DFT-r2SCAN gives Sr2Pt3AgGa4 in P-4m2, No. 115 a C11 of 132 GPa, a C12 of 62.0 GPa, a C13 of 90.6 GPa, a C33 of 123 GPa, a C44 of 32.4 GPa and a C66 of 12.4 GPa.

DFT-r2SCAN predicts that BaRh2Si9 in C2/c has a C46 of -5.5 GPa.